First-principles data

At the DFT-r2SCAN level, orthorhombic Co₃NiRu in Cmcm, #63 shows a calculated band gap of 0.00 eV.
At the DFT-PBEsol level, a (100) slab of tetragonal HgS₃Sn₂ in I4/mmm, #139 (t_film = 5.9 Å) shows a DOS within ~0.2 eV of EF of 0.375 states/eV per atom.
At the MS0 level, the (10-10) surface of IrPt2 in P-3m1 (12.0 Å film) shows a work function Φ of 5.62 eV.
According to DFT-r2SCAN, a neutral Ag-on-Cr antisite in Rb2AgCrCl6 in Fm-3m (40-atom cell, from the pure elements) (remark: doubtful) has a defect formation enthalpy ΔHf of 3.97 eV.
According to PBEsol+DMFT, Co substituting for Ag in AgAlS2 in P3m1 (11.1% Co) has a max. long-lived d moment (PM state) of 1.932 μB and a largest equal-time local magnetic moment of any d shell of 1.978 μB.
According to DFT-HSE06, a (100) slab of monoclinic AgFe₂Pd₈ in C2/m, #12 (t_film = 19.8 Å) (remark: doubtful: it includes the strain energy of another functional's geometry) has an E_surf of 1.68 J/m2.
At the r2SCAN+D3(BJ) level, the point defect Cr_Sb (3-fold site) in monoclinic AsS₂Sb₂ in C2/m, #12 (substitution level 1/12) shows a total magnetization of the cell of 3 μB and a maximum local spin moment of 3.001 μB.
At the TM level, a (110) slab of cubic AgAuMg₂ in Fm-3m, #225 (t_film = 6.9 Å) (remark: doubtful) shows a DOS within ~0.2 eV of EF of 0.412 states/eV per atom.
At the DFT-r2SCAN level, the (100) surface of BaAu2InBi in I-4m2 (4.7 Å film) shows a work function Φ of 3.44 eV.
According to RS-DDH, the point defect V_Al⁰ (site 2 of 4) in trigonal Al₄Ga₄SSe₇ in P3m1, #156 (48-site supercell) has a calculated E_gap (HOMO-LUMO) of 0.000 eV.
According to DFT-HSE06, a (001) slab of monoclinic Mo₃Nb₂W₂ in C2/m, #12 (t_film = 21.1 Å) (remark: doubtful: it includes the strain energy of another functional's geometry) has an E_surf of 3.65 J/m2.
At the DFT-r2SCAN level, the point defect O_N (site 4 of 7) in rhombohedral Hf₄N₇TiZr₂ in R3m, #160 (14.3% O-doped) shows a DOS within ~0.4 eV of EF of 0.339 states/eV per atom.